| formula | space group | case | method | remark | binding energy of interstitial bromine to the vacancy excluding ZPE (positive for attraction) [eV] | Br–vacancy binding energy (relative to interstitial Br, positive for attraction, with r2SCAN ZPE correction) [eV] |
|---|---|---|---|---|---|---|
| IrSi | Pnma | Br trapped at a vacancy of Si, Br next to 6 Ir and 4 Si | PBEsol on rescaled r2SCAN geometries | not checked against measurements; the lowest interstitial has a host atom off its site, which may take a high barrier to reach; the small cell strains the interstitial, raising its energy | 5.31 | 5.31 |